crystal & space group & theory & remark & result \\
\hline
BeCdGe2As4 & I-4 & HSE06 + spin-orbit coupling & - & intrinsic S$_{aa}$(600 K) -264 μV K⁻¹; intrinsic S$_{aa}$(900 K) -189 μV K⁻¹; Seebeck tensor component S$_{cc}$ at 600 K without doping -154 μV K⁻¹; Seebeck tensor component S$_{cc}$ at 900 K without doping -52 μV K⁻¹ \\
monoclinic cobalt diantimonide & - & HSE06 + spin-orbit coupling & - & undoped Seebeck coefficient at room temperature 8 μV K⁻¹; undoped Seebeck coefficient at 600 K 6 μV K⁻¹; undoped Seebeck coefficient at 900 K 4 μV K⁻¹ \\
Bi2GeSe4 & R-3m & r2SCAN + spin-orbit coupling & The undoped crystal's own electrons and holes change the coefficient by 10 μV/K or more up to 10¹⁹ per cm³ at 600 K and up to 10²⁰ at 900 K, and the second set's often at heavier doping and lower temperature too. Those values hang on the gap, and on giving electrons and holes the same relaxation time. r2SCAN usually makes a gap too narrow. HSE06 gives these bands a gap of 0.33 eV & undoped Seebeck coefficient at room temperature -65 μV K⁻¹; undoped Seebeck coefficient at 600 K 15 μV K⁻¹; undoped Seebeck coefficient at 900 K 41 μV K⁻¹ \\
Hf$_2$ZrN$_4$ & Cmcm, orthorhombic & r2SCAN + spin-orbit coupling & The undoped crystal's own electrons and holes change the coefficient by 10 μV/K or more up to 10¹⁸ per cm³ at 300 K, up to 10¹⁹ at 600 K and up to 10²⁰ at 900 K, and the second set's often at heavier doping and lower temperature too. Those values, of which some even have their sign reversed, hang on the gap, and on giving electrons and holes the same relaxation time. r2SCAN usually makes a gap too narrow. HSE06 gives these bands a gap of 0.72 eV & undoped Seebeck coefficient at room temperature -173 μV K⁻¹; undoped Seebeck coefficient at 600 K -83 μV K⁻¹; undoped Seebeck coefficient at 900 K -55 μV K⁻¹ \\